First-principles data

Within r2SCAN0, Cd2MgSe2Te (P3m1) is found to have a computed widest gap near the Fermi level of 2.169 eV and a computed gap between filled and empty levels of 2.169 eV.
Within PBEsol, Nb2Ru3Ta10 (Cm) is found to have a volume of 17 Å³ per atom.
GaNiV (110) (I4mm) (15.1 Å thin film) was studied in LDA (remark: doubtful: it includes the strain energy of another functional's geometry), where its surface energy equals 2.2 J/m².
Within PBEsol+D3(BJ), Ba4SSeTe2 (Pmm2) (remark: doubtful) is found to have an electron effective mass of 0.41 electron masses.
Antimony on the mercury site (Sb_Hg) (site 1 of 2) in AgHg2InS4 (Cm) (substituted fraction x = 1/8) was studied in r2SCAN, where its substitution energy equals 1.0 eV.
AgAlGaNaO4 (I-4) was studied in PBEsol, where its volume equals 13 Å³ per atom.
Within WC, InScSe3Zn (100) (P21/m) (14.6 Å thin film) (remark: doubtful: it includes the strain energy of another functional's geometry) is found to have a surface energy of 0.4 J/m².
Zr3In2Al (P4/mmm) was studied in LDA, where its density of states within about 0.2 eV of the Fermi level equals 0.768 states/eV per atom.
RbKNaReO4 (I-4) was studied in r2SCAN, where its formation energy equals -1.8 eV per atom.
Pb substituting for Al in Pt3Al (P4/mbm) (1 in 8) was studied in MS1 (remark: doubtful), where its density of states within about 0.4 eV of the Fermi level equals 0.491 states/eV per atom.
CrF6Mg (R-3) was studied in HSE06 (remark: doubtful), where its computed widest gap near the Fermi level equals 3.096 eV.
Ni4Pd (100) (C2/m) (3.6 Å thin film) was studied in rMS-RPBEl, where its work function equals 4.4 eV.
Niobium on the copper site (Nb_Cu) (site 2 of 2) in famatinite-type AsCu3Se4 (substituted fraction x = 1/15) was studied in r2SCAN, where its density of states within about 0.4 eV of the Fermi level equals 0.366 states/eV per atom.
Within PBEsol+D3, F2H3K5 (110) (C2/m) (14.6 Å thin film) is found to have an ionization energy of 3.2 eV.
In3Sc2 (100) (P4/m) (10.6 Å thin film) was studied in r2SCAN+SOC, where its density of states within about 0.2 eV of the Fermi level equals 0.807 states/eV per atom.
Cu3Pd4Pt (Pmma) was studied in PBEsol, where its density of states within about 0.4 eV of the Fermi level equals 0.936 states/eV per atom.